Relaxed structures from a DFT study of these cases:
- an O vacancy with 2 N in place of 2 O beside it near the interface of amorphous SiO2 on β-Ga2O3(-201)
- an O vacancy near the interface of amorphous SiO2 on β-Ga2O3(-201)

They can include metastable forms and reference structures, such as a clean host or a free molecule. Learned potentials proposed many of the starting structures, and made any amorphous part.

A periodic cell (Ga60N2O153Si33, charge +3, net moment 1 μB), relaxed in r2SCAN:
248
Lattice="10.5862 0 0 0.3246 10.5813 0 0 0 27.0751" pbc="T T T"
Ga 4.122 6.833 0.293
Ga 8.012 0.604 0.361
Ga 10.305 2.901 0.601
Ga 1.778 4.794 0.693
O 9.791 1.131 0.855
O 3.537 5.177 0.915
O 5.841 7.185 0.907
O 8.072 9.418 0.927
O 1.468 3.05 1.134
O 8.974 6.535 1.063
O 2.094 0.377 1.219
Ga 6.395 8.852 1.283
O 10.776 8.895 1.275
O 6.951 1.653 1.418
O 3.065 8.013 1.376
O 6.311 4.506 1.5
O 5.168 10.146 1.51
O 4.175 2.425 1.552
O 9.122 3.857 1.584
O 0.863 5.997 1.708
Ga 0.153 0.087 2.269
Ga 7.482 3.254 2.266
Ga 4.584 4.245 2.307
Ga 6.655 6.152 2.332
Ga 9.058 8.471 2.282
Ga 5.415 1.151 2.42
Ga 1.502 7.576 2.421
Ga 3.543 9.624 2.369
Ga 2.397 2.106 2.464
Ga 9.728 5.479 2.535
O 7.226 8.009 2.985
O 0.773 1.532 3.345
O 1.748 9.349 3.319
O 9.556 10.062 3.288
O 3.535 0.819 3.428
O 5.714 2.871 3.439
O 3.012 3.691 3.397
O 5.14 5.744 3.437
O 10.071 7.306 3.429
O 7.995 5.325 3.459
O 6.409 0.098 3.688
O 8.506 2.305 3.673
O 0.163 4.402 3.745
O 4.558 8.598 3.679
O 2.355 6.564 3.792
Ga 8.085 0.61 4.2
Ga 10.208 2.723 4.195
Ga 1.869 4.855 4.238
Ga 4.065 6.938 4.278
Ga 6.233 9.029 4.276
Ga 1.572 9.458 5.212
Ga 3.448 0.973 5.292
Ga 5.603 3.112 5.274
Ga 7.804 5.258 5.296
Ga 9.973 7.352 5.292
O 3.245 9.886 5.846
O 5.122 1.44 5.886
O 7.29 3.585 5.864
O 9.486 5.689 5.921
O 1.061 7.816 5.876
O 0.068 0.068 5.991
O 6.624 6.455 6.042
O 8.765 8.542 6.021
O 7.911 0.741 6.071
O 2.29 2.186 6.06
O 10.103 2.849 6.072
O 4.458 4.315 6.058
O 1.708 4.967 6.105
O 3.889 7.089 6.126
O 6.053 9.194 6.102
Ga 0.714 1.597 7.03
Ga 9.431 10.07 7.041
Ga 6.135 0.391 7.128
Ga 8.319 2.494 7.071
Ga 2.918 3.73 7.091
Ga 10.537 4.59 7.115
Ga 5.089 5.833 7.096
Ga 2.117 6.724 7.1
Ga 7.242 7.96 7.116
Ga 4.27 8.844 7.12
O 9.524 1.245 8.072
O 1.144 3.354 8.14
O 3.323 5.474 8.127
O 5.502 7.596 8.12
O 2.729 8.253 8.14
O 7.647 9.716 8.12
O 4.882 10.401 8.127
O 6.805 1.907 8.192
O 8.982 3.976 8.179
O 0.578 6.126 8.157
O 1.687 0.537 8.29
O 3.951 2.693 8.347
O 6.121 4.768 8.334
O 10.431 9.012 8.305
O 8.272 6.875 8.352
Ga 3.365 1.03 8.847
Ga 9.976 7.323 8.845
Ga 7.807 5.184 8.895
Ga 1.548 9.44 8.871
Ga 5.63 3.105 8.969
Ga 9.387 1.39 9.889
Ga 1.027 3.465 10.002
Ga 3.22 5.587 9.973
Ga 5.382 7.704 9.964
Ga 7.488 9.879 9.975
O 4.903 6.029 10.524
O 7.067 8.172 10.525
O 9.187 10.322 10.507
O 0.429 1.842 10.599
O 2.69 3.949 10.619
O 3.121 1.212 10.674
O 9.884 7.388 10.73
O 1.4 9.487 10.726
O 5.63 3.28 10.834
O 7.715 5.253 10.787
O 2.161 6.849 10.808
O 4.326 8.947 10.76
O 6.023 0.399 10.886
O 10.457 4.669 10.874
O 8.354 2.371 11.198
Ga 8.09 7.09 11.632
Ga 10.308 9.216 11.635
Ga 4.277 0.074 11.666
Ga 0.621 6.231 11.677
Ga 5.804 4.941 11.817
Ga 2.806 8.423 11.79
Ga 1.522 0.756 11.894
Ga 8.891 4.184 11.866
Ga 6.415 1.93 12.045
Ga 3.548 2.94 12.054
O 10.45 0.22 12.683
O 4.708 1.621 12.748
O 6.488 6.473 12.69
O 8.781 8.687 12.651
O 3.066 10.088 12.673
Ga 9.185 1.5 12.795
O 1.949 2.366 12.911
O 4.242 4.527 12.881
O 0.784 7.862 12.851
O 1.498 5.205 13.02
O 9.017 5.94 12.951
O 3.79 7.391 13.127
O 6.902 3.643 13.183
N 7.506 0.755 13.325
O 9.714 3.184 13.279
Ga 0.867 3.595 13.732
Ga 3.13 5.77 13.702
Ga 5.503 7.44 13.896
Ga 8.159 9.642 14.088
Si 8.422 6.481 14.414
Si 0.561 7.838 14.474
N 7.307 7.985 14.523
Si 6.911 3.793 14.836
O 0.777 9.357 14.933
O 9.746 7.202 15.049
O 7.725 5.207 15.15
O 1.668 6.842 15.103
O 0.664 4.211 15.436
O 7.598 2.428 15.454
O 5.445 3.876 15.545
O 4.847 7.016 15.512
O 9.004 0.104 15.628
O 3.096 5.095 15.678
Si 1.469 5.466 16.002
Si 0.362 10.346 16.131
O 0.918 1.12 16.271
Si 7.958 1.18 16.424
O 3.109 2.707 16.354
Si 4.096 3.984 16.431
Si 4.792 7.892 16.845
O 3.81 9.204 16.835
O 6.691 0.315 16.92
O 6.322 8.412 17.138
Si 1.987 1.936 17.246
O 0.904 5.918 17.409
O 0.425 9.446 17.443
O 8.874 1.617 17.654
O 4.368 4.439 17.961
Si 6.637 9.725 18.042
O 2.888 0.925 18.088
O 4.181 7.021 18.064
O 8.125 4.039 18.166
O 1.24 2.908 18.299
Si 3.686 9.996 18.27
O 6.406 5.958 18.738
O 9.059 6.361 18.681
Si 10.677 6.207 18.793
O 5.231 10.024 18.826
Si 8.448 2.62 18.859
Si 4.806 5.759 18.85
Si 0.889 9.133 18.98
O 7.896 9.474 19.024
Si 7.85 5.356 19.085
O 2.48 9.362 19.156
O 0.643 7.594 19.356
O 7.065 2.095 19.517
Si 0.592 3.366 19.733
O 0.439 4.973 19.751
O 10.439 10.057 19.824
O 9.71 2.683 19.854
Si 8.904 9.727 20.293
O 4.278 5.78 20.367
O 7.83 4.889 20.628
Si 6.865 1.507 21.032
O 1.442 2.99 21.027
O 7.978 0.358 21.145
O 5.37 0.918 21.183
O 9.042 8.481 21.315
O 3.23 10.284 21.72
Si 7.253 4.292 22.032
Si 4.353 5.529 21.989
O 7.279 2.674 22.06
Si 4.088 0.777 22.163
O 5.696 4.664 22.223
O 3.487 2.246 22.352
Si 2.286 3.301 22.374
O 2.979 4.759 22.384
O 0.834 8.769 22.534
Si 9.778 8.604 22.768
Si 2.11 9.756 22.831
O 4.487 6.836 22.948
O 8.234 4.872 23.167
O 1.134 0.546 23.36
O 9.214 9.948 23.503
O 4.646 0.345 23.616
O 9.302 7.292 23.588
O 1.337 3.094 23.699
O 3.033 9.159 24.017
Si 8.242 6.172 24.13
O 6.713 6.617 24.269
Si 0.818 1.722 24.389
Si 5.186 7.108 24.419
Si 4.377 9.85 24.644
O 9.823 1.595 24.719
O 5.436 8.672 24.83
Si 8.927 0.216 24.872
O 8.701 5.748 25.612
O 4.253 6.518 25.595
O 7.612 0.68 25.666
O 1.539 1.47 25.85
O 9.904 9.718 25.925
O 4.024 10.573 26.064
O 10.799 7.233 26.31
O 1.791 9.387 26.346
Si 2.207 0.21 26.64
O 0.15 4.64 26.719
Si 0.354 8.786 26.684
Si 9.774 6.035 26.752

A periodic cell (Ga60N2O153Si33, charge +3, net moment 1 μB), relaxed in r2SCAN:
248
Lattice="10.5862 0 0 0.3246 10.5813 0 0 0 27.0751" pbc="T T T"
Ga 7.999 0.587 0.349
Ga 4.112 6.806 0.291
Ga 10.283 2.89 0.589
Ga 1.77 4.768 0.672
O 9.775 1.118 0.845
O 3.521 5.156 0.904
O 5.828 7.159 0.907
O 8.061 9.394 0.896
O 8.989 6.547 1.06
O 2.068 0.361 1.22
O 1.428 3.048 1.156
Ga 6.384 8.832 1.253
O 10.776 8.89 1.256
O 6.95 1.631 1.413
O 3.047 7.99 1.362
O 4.135 2.393 1.513
O 6.306 4.483 1.48
O 5.148 10.111 1.49
O 9.104 3.849 1.576
O 0.855 5.966 1.701
Ga 9.049 8.44 2.245
Ga 0.148 0.077 2.254
Ga 5.353 1.175 2.347
Ga 7.467 3.233 2.265
Ga 4.571 4.141 2.255
Ga 6.615 6.122 2.333
Ga 2.438 2.085 2.421
Ga 1.487 7.551 2.402
Ga 3.529 9.601 2.359
Ga 9.717 5.455 2.52
O 7.212 7.99 2.968
O 0.784 1.507 3.337
O 1.727 9.315 3.31
O 9.535 10.041 3.258
O 3.51 0.756 3.428
O 5.759 2.865 3.442
O 3.009 3.653 3.427
O 5.113 5.686 3.423
O 10.066 7.284 3.411
O 7.982 5.314 3.453
O 6.361 0.103 3.658
O 8.507 2.295 3.671
O 4.528 8.561 3.671
O 0.137 4.393 3.761
O 2.324 6.548 3.796
Ga 8.048 0.595 4.136
Ga 10.218 2.691 4.167
Ga 1.859 4.825 4.21
Ga 4.049 6.892 4.246
Ga 6.205 9.025 4.224
Ga 5.599 3.075 5.248
Ga 1.557 9.413 5.186
Ga 3.42 0.933 5.266
Ga 7.799 5.208 5.279
Ga 9.968 7.303 5.259
O 5.087 1.413 5.887
O 7.272 3.556 5.896
O 9.47 5.654 5.931
O 1.04 7.781 5.884
O 3.217 9.85 5.853
O 0.056 0.026 5.977
O 7.894 0.702 6.028
O 6.61 6.39 6.044
O 8.753 8.481 5.994
O 2.271 2.138 6.066
O 10.09 2.819 6.061
O 4.46 4.257 6.084
O 1.713 4.926 6.095
O 3.873 7.035 6.108
O 6.027 9.143 6.066
Ga 0.688 1.556 7.013
Ga 8.315 2.439 7.045
Ga 9.41 10.028 6.983
Ga 6.115 0.333 7.062
Ga 2.901 3.681 7.071
Ga 10.529 4.537 7.088
Ga 5.075 5.785 7.081
Ga 2.117 6.67 7.073
Ga 7.227 7.904 7.067
Ga 4.252 8.792 7.087
O 7.633 9.658 8.038
O 9.504 1.211 8.059
O 1.124 3.32 8.134
O 3.332 5.435 8.148
O 0.589 6.057 8.144
O 5.473 7.539 8.105
O 2.719 8.197 8.132
O 4.87 10.343 8.117
O 6.799 1.83 8.172
O 8.965 3.92 8.209
O 1.659 0.499 8.277
O 8.254 6.809 8.33
O 10.4 8.968 8.266
O 3.915 2.649 8.351
O 6.081 4.735 8.385
Ga 9.972 7.263 8.75
Ga 3.342 0.976 8.807
Ga 1.521 9.394 8.801
Ga 5.616 3.029 8.894
Ga 7.783 5.131 8.89
Ga 9.343 1.393 9.885
Ga 5.359 7.652 9.94
Ga 7.478 9.818 9.865
Ga 0.965 3.452 9.985
Ga 3.23 5.528 9.984
O 7.07 8.104 10.397
O 9.153 10.3 10.419
O 0.397 1.82 10.579
O 2.641 3.906 10.623
O 9.908 7.308 10.637
O 3.078 1.159 10.653
O 4.906 6.002 10.651
O 1.384 9.444 10.664
O 5.958 0.256 10.8
O 5.618 3.138 10.779
O 7.603 5.242 10.847
O 2.142 6.764 10.83
O 4.281 8.836 10.793
O 10.356 4.608 10.895
O 8.289 2.318 11.238
Ga 8.159 7.076 11.483
Ga 10.3 9.223 11.534
Ga 4.536 10.563 11.618
Ga 5.804 4.747 11.745
Ga 0.566 6.178 11.653
Ga 2.699 8.372 11.765
Ga 1.468 0.733 11.873
Ga 6.408 1.733 11.924
Ga 8.806 4.11 11.939
Ga 3.511 2.823 11.993
O 8.791 8.629 12.443
O 10.405 0.184 12.626
O 3.008 10.027 12.65
O 4.698 1.529 12.685
O 4.232 4.428 12.819
O 6.499 7.098 12.788
O 0.738 7.884 12.817
O 1.924 2.312 12.919
O 8.943 5.943 12.933
Ga 9.103 1.389 12.951
O 1.388 5.124 13.003
O 6.915 3.863 13.168
O 3.612 7.282 13.167
N 7.393 0.718 13.315
O 9.659 3.098 13.327
Ga 3.04 5.592 13.601
Ga 7.747 9.507 13.582
Ga 0.81 3.506 13.763
Ga 5.127 7.504 14.105
N 7.054 7.744 14.108
Si 8.405 6.53 14.38
Si 0.487 7.974 14.447
Si 6.918 3.919 14.845
O 0.853 9.451 14.934
O 9.563 7.5 14.963
O 1.442 6.856 15.084
O 7.771 5.295 15.199
O 0.624 4.19 15.443
O 7.582 2.576 15.46
O 5.433 4.09 15.492
O 9.232 0.445 15.587
O 3.025 5.171 15.57
O 4.656 7.138 15.744
Si 1.379 5.494 15.973
Si 0.468 10.503 16.114
O 1.132 1.2 16.306
Si 8.083 1.327 16.386
O 3.188 2.867 16.42
Si 4.105 4.186 16.415
O 6.843 0.411 16.888
O 3.828 9.431 16.914
Si 4.774 8.107 17.009
O 6.339 8.569 17.106
Si 2.086 2.08 17.323
O 0.867 5.913 17.409
O 0.469 9.601 17.434
O 8.916 1.819 17.658
O 4.369 4.739 17.902
Si 6.73 9.867 18.017
O 3.032 1.169 18.234
O 8.084 4.19 18.21
O 1.259 3.033 18.332
O 4.221 7.31 18.297
Si 3.76 10.217 18.362
O 6.434 6.148 18.797
Si 10.724 6.306 18.821
O 9.104 6.471 18.77
O 5.337 10.184 18.834
Si 8.452 2.767 18.877
Si 4.834 5.954 18.922
Si 0.94 9.273 18.961
O 7.967 9.543 19
Si 7.859 5.497 19.149
O 2.513 9.579 19.188
O 0.75 7.708 19.276
O 7.088 2.183 19.529
Si 0.618 3.49 19.772
O 0.521 5.105 19.811
O 10.476 10.149 19.837
O 9.712 2.858 19.877
Si 8.943 9.799 20.289
O 4.304 5.811 20.424
O 7.801 5.002 20.679
Si 6.886 1.579 21.037
O 7.979 0.41 21.142
O 1.46 3.064 21.057
O 5.381 1.02 21.202
O 9.089 8.536 21.291
O 3.262 10.354 21.736
Si 4.365 5.571 22.048
O 7.317 2.736 22.069
Si 7.258 4.35 22.073
Si 4.116 0.845 22.196
O 5.698 4.694 22.298
O 3.489 2.299 22.419
Si 2.289 3.357 22.42
O 2.985 4.814 22.441
O 0.872 8.817 22.523
Si 9.817 8.646 22.75
Si 2.139 9.811 22.835
O 4.508 6.898 22.971
O 8.255 4.913 23.2
O 1.148 0.591 23.373
O 9.238 9.984 23.481
O 4.695 0.373 23.628
O 9.345 7.33 23.565
O 1.321 3.141 23.729
O 3.063 9.208 24.015
Si 8.271 6.234 24.13
O 6.75 6.71 24.247
Si 0.812 1.759 24.406
Si 5.213 7.156 24.441
O 9.816 1.615 24.729
Si 4.396 9.899 24.663
Si 8.935 0.226 24.866
O 5.436 8.712 24.897
O 8.706 5.814 25.617
O 4.289 6.514 25.594
O 7.61 0.669 25.653
O 1.518 1.504 25.872
O 9.912 9.709 25.901
O 3.696 0.059 26.063
O 0.253 7.233 26.308
O 1.801 9.41 26.326
Si 2.202 0.239 26.641
O 10.723 4.635 26.701
Si 9.795 6.049 26.75
Si 0.372 8.793 26.667

A periodic cell (Ga60N2O153Si33, charge +4), relaxed in r2SCAN:
248
Lattice="10.5862 0 0 0.3246 10.5813 0 0 0 27.0751" pbc="T T T"
Ga 4.11 6.785 0.307
Ga 8.009 0.559 0.35
Ga 10.287 2.859 0.575
Ga 1.775 4.734 0.654
O 9.778 1.092 0.844
O 3.524 5.126 0.888
O 5.836 7.127 0.894
O 8.067 9.367 0.887
O 9.002 6.528 1.059
O 2.062 0.338 1.211
O 1.421 3.027 1.163
Ga 6.388 8.806 1.224
O 3.036 7.966 1.347
O 10.788 8.865 1.252
O 6.954 1.617 1.393
O 4.13 2.367 1.483
O 9.097 3.831 1.541
O 6.311 4.458 1.476
O 5.146 10.079 1.459
O 0.857 5.937 1.68
Ga 4.557 4.088 2.238
Ga 9.053 8.414 2.236
Ga 0.156 0.051 2.254
Ga 5.34 1.161 2.298
Ga 7.483 3.202 2.273
Ga 6.617 6.109 2.337
Ga 3.527 9.577 2.344
Ga 2.456 2.054 2.4
Ga 1.476 7.527 2.398
Ga 9.722 5.418 2.512
O 7.216 7.963 2.954
O 9.538 10.012 3.25
O 0.804 1.47 3.336
O 1.732 9.285 3.308
O 3.517 0.715 3.409
O 5.79 2.866 3.423
O 3.013 3.619 3.426
O 7.981 5.269 3.434
O 5.106 5.653 3.392
O 10.078 7.252 3.393
O 6.36 0.093 3.621
O 8.533 2.266 3.649
O 4.525 8.525 3.641
O 0.138 4.352 3.745
O 2.318 6.514 3.781
Ga 8.047 0.574 4.114
Ga 10.242 2.645 4.176
Ga 1.859 4.788 4.2
Ga 4.045 6.86 4.228
Ga 6.195 9.016 4.184
Ga 3.415 0.916 5.238
Ga 5.609 3.066 5.23
Ga 9.986 7.272 5.239
Ga 1.576 9.392 5.185
Ga 7.816 5.159 5.267
O 5.085 1.401 5.848
O 7.287 3.51 5.889
O 9.485 5.625 5.903
O 1.049 7.763 5.881
O 3.236 9.832 5.852
O 0.08 0.005 5.985
O 7.906 0.687 6.008
O 4.456 4.242 6.047
O 6.613 6.35 6.001
O 8.78 8.46 5.964
O 6.033 9.125 6.024
O 2.275 2.109 6.054
O 10.099 2.765 6.062
O 1.707 4.892 6.078
O 3.873 7.015 6.087
Ga 6.121 0.328 6.99
Ga 0.704 1.53 7.036
Ga 7.241 7.86 6.994
Ga 9.439 10.009 6.96
Ga 8.327 2.4 7.065
Ga 2.914 3.649 7.051
Ga 10.541 4.504 7.067
Ga 5.076 5.756 7.059
Ga 2.124 6.645 7.055
Ga 4.263 8.768 7.073
O 7.655 9.629 7.934
O 9.484 1.155 8.115
O 1.134 3.269 8.112
O 8.987 3.903 8.15
O 3.317 5.407 8.108
O 0.6 6.033 8.127
O 5.483 7.527 8.06
O 2.726 8.177 8.139
O 4.935 10.309 8.139
O 6.78 1.776 8.186
O 1.694 0.462 8.278
O 3.938 2.619 8.33
O 6.094 4.695 8.329
O 8.266 6.795 8.288
O 10.39 8.972 8.303
Ga 9.985 7.243 8.719
Ga 3.376 0.945 8.801
Ga 7.797 5.097 8.83
Ga 1.526 9.374 8.83
Ga 5.627 3.017 8.922
Ga 7.384 9.771 9.681
Ga 3.169 5.522 9.94
Ga 5.309 7.655 9.894
Ga 9.267 1.359 9.965
Ga 0.981 3.362 9.959
O 7.046 8.076 10.336
O 4.853 5.994 10.517
O 3.125 1.144 10.643
O 0.379 1.743 10.571
O 2.632 3.888 10.584
O 9.928 7.292 10.62
O 8.98 10.257 10.575
O 7.655 5.191 10.738
O 1.348 9.433 10.698
O 5.538 3.199 10.808
O 10.422 4.563 10.848
O 4.274 8.86 10.781
O 2.135 6.762 10.865
O 6.071 0.024 11.037
O 8.159 2.463 10.991
Ga 8.175 6.981 11.363
Ga 10.296 9.116 11.626
Ga 4.209 0.007 11.685
Ga 5.784 4.881 11.712
Ga 0.553 6.135 11.664
Ga 8.892 3.993 11.818
Ga 2.724 8.372 11.762
Ga 1.423 0.718 11.887
Ga 3.539 2.842 11.937
Ga 6.47 2.078 12.16
Ga 7.715 10.028 12.297
O 6.53 6.662 12.473
O 8.638 8.511 12.486
O 10.369 0.131 12.678
O 4.723 1.562 12.681
O 2.994 10.027 12.667
O 4.233 4.457 12.788
O 9.042 5.812 12.839
O 1.942 2.308 12.878
O 0.668 7.873 12.85
O 1.412 5.134 13.011
O 6.856 3.797 13.19
O 3.688 7.296 13.173
N 7.448 0.92 13.321
O 9.705 3.014 13.291
Ga 9.236 1.248 13.592
Ga 3.068 5.609 13.592
Ga 0.836 3.51 13.734
N 6.787 7.058 13.763
Si 8.415 6.38 14.251
Ga 5.085 7.59 14.267
Si 0.373 7.953 14.477
Si 6.904 3.897 14.868
O 9.442 7.438 14.9
O 0.757 9.424 15
O 1.357 6.856 15.101
O 7.901 5.165 15.184
O 0.642 4.156 15.433
O 9.334 0.657 15.537
O 7.522 2.565 15.536
O 5.437 4.177 15.513
O 3.012 5.206 15.562
O 4.496 7.264 15.854
Si 1.351 5.484 15.97
Si 0.52 10.536 16.156
O 1.233 1.184 16.337
O 3.219 2.905 16.444
Si 4.1 4.247 16.428
Si 8.079 1.355 16.453
O 6.906 0.381 16.957
O 3.762 9.516 17.031
Si 4.695 8.191 17.134
O 6.273 8.597 17.16
Si 2.13 2.125 17.364
O 0.844 5.887 17.415
O 0.383 9.705 17.5
O 8.957 1.827 17.697
O 4.341 4.812 17.912
Si 6.718 9.865 18.08
O 8.082 4.185 18.25
O 3.076 1.272 18.334
O 1.252 3.07 18.334
O 4.197 7.371 18.427
Si 3.741 10.306 18.472
O 6.43 6.162 18.808
Si 10.728 6.321 18.83
O 9.106 6.467 18.809
Si 8.486 2.774 18.922
O 5.332 10.22 18.905
Si 4.831 5.985 18.966
Si 0.893 9.328 19.012
O 7.936 9.491 19.063
Si 7.851 5.503 19.174
O 0.749 7.744 19.238
O 2.449 9.694 19.256
O 7.135 2.151 19.56
Si 0.65 3.526 19.794
O 0.557 5.142 19.84
O 9.745 2.891 19.919
O 10.419 10.157 19.916
Si 8.893 9.764 20.356
O 4.327 5.777 20.468
O 7.767 5.008 20.705
Si 6.874 1.577 21.069
O 1.518 3.082 21.058
O 7.886 0.344 21.219
O 5.335 1.112 21.206
O 9.082 8.486 21.329
O 3.26 10.386 21.752
O 7.337 2.729 22.092
Si 7.258 4.342 22.101
Si 4.375 5.552 22.088
Si 4.111 0.868 22.229
O 5.699 4.671 22.369
Si 2.28 3.367 22.462
O 2.989 4.819 22.499
O 0.89 8.805 22.521
O 3.463 2.292 22.556
Si 9.841 8.615 22.767
Si 2.14 9.815 22.84
O 4.537 6.898 22.99
O 8.264 4.908 23.217
O 1.133 0.578 23.401
O 9.258 9.954 23.488
O 4.746 0.327 23.617
O 9.392 7.304 23.604
O 1.26 3.15 23.731
O 3.078 9.202 24.006
Si 8.298 6.223 24.147
O 6.784 6.739 24.268
Si 0.783 1.76 24.414
Si 5.239 7.148 24.457
O 9.789 1.6 24.74
Si 4.4 9.897 24.666
Si 8.933 0.197 24.866
O 5.42 8.698 24.959
O 8.706 5.787 25.636
O 4.309 6.492 25.601
O 7.595 0.621 25.651
O 1.488 1.513 25.883
O 9.91 9.691 25.913
O 3.681 0.086 26.042
O 0.264 7.213 26.302
O 1.801 9.407 26.305
Si 2.189 0.243 26.633
O 0.148 4.609 26.684
Si 0.381 8.772 26.664
Si 9.814 6.026 26.753
